{"formula": "rock-salt CdS", "sg": "Fm-3m", "xc": "vdW-DF-C09", "calculated gap between the highest occupied and lowest unoccupied levels [eV]": 0.103}
{"formula": "CoNi₃Cu₆", "sg": "No. 5", "xc": "DFT-r2SCAN", "magnetic moment per atom [Bohr magnetons per atom]": 0.33}
{"formula": "NiCu2Al", "sg": "I-4m2", "case": "(100) surface, 3.6 Å film", "xc": "DFT-HSE06", "remark": "doubtful: it includes the strain energy of another functional's geometry", "surface energy per unit area [J/m^2]": 1.65}
{"formula": "MgCu₂GeSe₄", "sg": "No. 121", "xc": "BEEF-vdW", "remark": "doubtful: the gap is so narrow that the bands may be inverted", "conduction-band effective mass [mₑ]": 0.06}
{"formula": "A-type Gd₂O₃", "xc": "DFT-PBEsol", "a-axis lattice constant [Å]": 3.705, "lattice constant c [Å]": 5.834, "crystal density [g/cm3]": 8.677, "nearest-neighbor distance averaged over all atoms [Å]": 2.299, "shortest interatomic distance [Å]": 2.229, "expt.": "Gd2O3 (cubic, Ia-3): density = 7.65 g/cm³ (theoretical density)"}
{"formula": "Ca6Sc2N2BiSb3", "sg": "C2", "xc": "DFT-PBEsol", "DOS near EF (about ±0.4 eV) [states/eV per atom]": 0.079, "mixing energy relative to Ca₃ScNSb₂ and Ca₃ScNBi₂ in the Immm structure [meV/atom]": 0.843}
{"formula": "CdHgS2", "sg": "I-42d", "case": "(110) surface, 4.1 Å film", "xc": "r2SCAN+SOC", "remark": "doubtful: it includes the strain energy of another functional's geometry", "surface energy per unit area [J/m^2]": 0.29}
{"formula": "Pt₃TiTeSe₇", "sg": "No. 8", "case": "sheet, thickness 1 layer", "xc": "r2SCAN+D3(BJ)", "remark": "doubtful", "E_vac − E_CBM [eV]": 5.10}
{"formula": "Nb₄AlSiC₂", "sg": "No. 187", "xc": "DFT-r2SCAN", "a-axis lattice constant [Å]": 3.164, "lattice constant c [Å]": 13.14, "crystal density [g/cm3]": 6.569, "nearest-neighbor distance averaged over all atoms [Å]": 2.335, "shortest interatomic distance [Å]": 2.187}
{"formula": "Ag₂Cu₃Al₂", "sg": "No. 156", "xc": "PET-OMat-S (machine-learned potential)", "incompressibility [GPa]": 107}
{"formula": "LaH₂Cl", "case": "neutral vacant hydrogen site (6-fold site) in a sheet, 72-atom supercell", "xc": "HSE12s", "ionisation energy [eV]": 4.98}
{"formula": "Cr₂FeAl", "sg": "No. 216", "case": "(110) slab, 8.0 Å thick layer", "xc": "WC", "remark": "doubtful", "calculated bandgap energy [eV]": 0.00}